Simulation summary

compound; symmetry; system; functional; calculated band gap [eV]
As1 Bi2 Se2; C2/m, No. 12; pressurized to 8 GPa; rev-vdW-DF2; 0.00